Compound & Case & Method & Remark & Result \\
\hline
freestanding (011)-oriented monoclinic HfO₂ (P21/c) thin film with a thickness of 8 cation layers & each surface carrying 1 added HCl per 37 Å² & r²SCAN+rVV10 & not checked against measurements & average bond length in cation layer 1 from the surface (averaged over both surfaces) 2.128 Å; average bond length in cation layer 2 from the surface (averaged over both surfaces) 2.124 Å; average bond length in cation layer 3 from the surface (averaged over both surfaces) 2.122 Å; average bond length in cation layer 4 from the surface (averaged over both surfaces) 2.123 Å \\
substrate-free ZrO₂ film 8 cation layers thick, cut parallel to the (100) plane of the tetragonal P42/nmc crystal & indexed using lattice constants 3.6 × 3.6 × 5.2 Å, double-sided O adsorption as peroxo species, +3 O per face per lateral cell of 37 Å² & r²SCAN+rVV10 & not checked against measurements; it may have no barrier to the lower form; only metastable & average bond length in cation layer 1 from the surface (averaged over both surfaces) 2.160 Å; average bond length in cation layer 2 from the surface (averaged over both surfaces) 2.176 Å; average bond length in cation layer 3 from the surface (averaged over both surfaces) 2.160 Å; average bond length in cation layer 4 from the surface (averaged over both surfaces) 2.163 Å \\
freestanding (011)-oriented monoclinic Hf₀.₅Zr₀.₅O₂ (P21/c) thin film with a thickness of 8 cation layers & alternating Hf and Zr planes, 4 H₂O adsorbed per 38 Å² cell on each surface & r²SCAN+rVV10 & not checked against measurements; some molecules are loosely bound and turn easily; sensitive to the arrangement of H & layer-averaged bond length for cation layer 1 (layer 1 at the face with the higher vacuum level) 2.135 Å; layer-averaged bond length for cation layer 2 (layer 1 at the face with the higher vacuum level) 2.131 Å; layer-averaged bond length for cation layer 3 (layer 1 at the face with the higher vacuum level) 2.134 Å; layer-averaged bond length for cation layer 4 (layer 1 at the face with the higher vacuum level) 2.131 Å; layer-averaged bond length for cation layer 5 (layer 1 at the face with the higher vacuum level) 2.131 Å; layer-averaged bond length for cation layer 6 (layer 1 at the face with the higher vacuum level) 2.134 Å \\